Computed values

formula	symmetry	case	theory	remark	result	observed
MgLiCs₁₃Ge₁₆	P2₁/c	-	r2SCAN	-	modulus of rigidity 6 GPa; Young's modulus of elasticity 16 GPa	-
Mg2V5B12	R-3m	-	r2SCAN	-	average volume per atom 8.7 Å^3/atom	-
HgIr2Se4	Fd-3m	-	r2SCANh	-	theoretical band gap 1.26 eV	-
Zn4In2O7	P63/mmc	-	HSE06	-	theoretical minimum direct energy gap 2.27 eV	-
Pt₁₂Zr	I4/mmm	-	r2SCAN	-	E_form -0.13 eV per atom	-
VNa₃O₄	Pmn2₁	-	r2SCAN	-	crystallographic density D_x 2.60 g/cm3; signed distance to the hull of all other phases (positive above) -82 meV per atom; cohesive energy (E_coh) 4.75 eV per atom	VNa3O4 (cubic): density = 2.722 g/cm³
InGeO₃	P-31m	H interstitial defect	the study of a defect in DD-RSH-CAM (with r2SCAN's lattice and size correction)	-	E_f(H_i⁺) at the VBM (DD-RSH-CAM, relative to H₂ gas) -2.23 eV	-
benitoite-type TiBaGe₃O₉	-	-	HSE06	-	theoretical minimum direct energy gap 5.10 eV; theoretical SOC-corrected band gap 4.99 eV	-
RuP3O9	P-1	neutral O vacancy	r2SCAN	-	net magnetic moment of the vacancy supercell relative to the pristine supercell 0.00 μ_B	-
V₄Al₆Ca₅O₂₄	I4₁22	-	HSE06	-	E_form -2.90 eV per atom	-
Ti5N7	P4/mmm	-	r2SCAN	-	Wulff-averaged surface energy 0.85 J m-2; Wulff area fraction of the main facet family 53 %; flatness of the crystal's equilibrium form 2.5; elongation of the equilibrium morphology 1; sphericity Ψ of the equilibrium particle shape 0.75; formation energy E_f of 5 nm NPs -1.468 eV per atom	-
Zr₁₅Hf₄ScLiO₃₉	P1	(011)-oriented surface	r2SCAN	may be polar	E_surf 1.25 J m-2	-